{"compound": "Ba3Bi4", "space_group": "Fdd2", "method": "r2SCAN+rVV10 shifted to the HSE06 gap", "long-wavelength refractive index": 3.83, "optical permittivity ε_opt": 14.7, "n(589 nm)": 3.31, "birefringence in the long-wavelength limit": 0.659, "birefringence at 589 nm": 0.433, "photon energy hν at the 1 per micron onset of direct absorption [eV]": 0.68}
{"compound": "LaGaSi2", "space_group": "P-3m1", "method": "r²SCAN", "orbital-resolved DOS at E_F for La 5d (eV⁻¹ per La atom)": 0.40, "orbital-resolved DOS at E_F for La 4f (eV⁻¹ per La atom)": 0.12, "orbital-resolved DOS at E_F for Ga 4s (eV⁻¹ per Ga atom)": 0.22, "orbital-resolved DOS at E_F for Ga 4p (eV⁻¹ per Ga atom)": 0.20, "orbital-resolved DOS at E_F for Si 3p (eV⁻¹ per Si atom)": 0.18}
{"compound": "HfMnCo2", "space_group": "P4/mmm", "method": "r²SCAN", "magnitude of the Hf spin magnetic moment with spin-orbit coupling [Bohr magnetons]": 0.31, "magnitude of the Mn spin magnetic moment with spin-orbit coupling [Bohr magnetons]": 3.51, "magnitude of the Co spin magnetic moment with spin-orbit coupling [Bohr magnetons]": 1.22, "total spin magnetization with SOC [μB per formula unit]": 5.11}
{"compound": "Pd7CuAu4", "space_group": "P-1", "method": "r²SCAN", "principal EFG component V_zz at the Cu site [×10²¹ V/m²]": -0.55, "EFG asymmetry parameter η at the Cu site": 0.52, "Cu quadrupolar coupling magnitude [MHz]": 2.94, "highest pure quadrupole resonance frequency of copper [MHz]": 1.54}
{"compound": "YTaB4", "space_group": "P6/mmm", "method": "r²SCAN", "C11 [GPa]": 556, "C12 [GPa]": 41.8, "C13 [GPa]": 120, "C33 [GPa]": 421, "C44 [GPa]": 237}
{"compound": "Zr2CO", "space_group": "R-3m", "method": "r²SCAN", "shortest Zr–C distance [Å]": 2.27, "shortest Zr–O distance [Å]": 2.40}
{"compound": "Bi2Sn3S6", "space_group": "C2/m", "method": "r2SCAN+rVV10", "average Bi Bader charge [e]": 1.32, "average Sn Bader charge [e]": 1.08, "average S Bader charge [e]": -0.98}
{"compound": "Hf2TiN", "space_group": "Immm", "method": "r²SCAN", "principal EFG component V_zz at the Hf site [×10²¹ V/m²]": 15.0, "EFG asymmetry parameter η at the Hf site": 0.36, "Hf quadrupolar coupling magnitude [MHz]": 1219, "highest pure quadrupole resonance frequency of hafnium [MHz]": 258, "principal EFG component V_zz at the Ti site [×10²¹ V/m²]": -8.23, "EFG asymmetry parameter η at the Ti site": 0.17}
{"compound": "C8H9Cl2NO4", "space_group": "P-1", "method": "r2SCAN+rVV10", "heat of formation [eV/atom]": -0.43}
{"compound": "NaTlThCl6", "space_group": "P-31c", "method": "r2SCAN+rVV10", "volume [Å³ per atom]": 32.1}
{"compound": "C6H18ClN3O7S", "space_group": "P31c", "method": "r2SCAN+rVV10", "electron DOS effective mass [m0]": 0.53, "300 K effective density of conduction-band states N_C [cm⁻³]": 9.8e+18, "energy separation to the next conduction band [eV]": 1.29, "valence-band hole effective mass [m0]": 16, "effective hole mass for density of states calculations [m0]": 21, "hole effective density of states (Nv) at 300 K [cm⁻³]": 2.4e+21}
{"compound": "SrCa5Au6", "space_group": "Cmmm", "method": "r²SCAN", "bulk resistivity times mean free path along the axis where the product is largest [×10⁻¹⁶ Ω m²]": 10.9}
{"compound": "ThFe5P3", "space_group": "Pnma", "method": "r²SCAN", "density of states at the Fermi energy [per eV per atom]": 0.49}
{"compound": "Sr2ZnMoO6", "space_group": "Fm-3m", "method": "r2SCAN shifted to the HSE06 gap", "photon energy hν at the 10 per micron onset of direct absorption [eV]": 3.79, "589 nm absorption coefficient due to k-conserving transitions [per μm]": 0.00, "ideal solar cell efficiency for a 0.5 μm thick absorber with direct absorption only [%]": 0.6}
{"compound": "LaAg(SeO4)2", "space_group": "P-3m1", "method": "r²SCAN", "energy above the convex hull [meV/atom]": 71, "cohesive energy [eV/atom]": 4.21, "crystallographic density D_x [g/cm3]": 4.41}
{"compound": "KBiHgSe3", "space_group": "P21/m", "method": "r2SCAN+rVV10", "volume [Å³ per atom]": 30.3}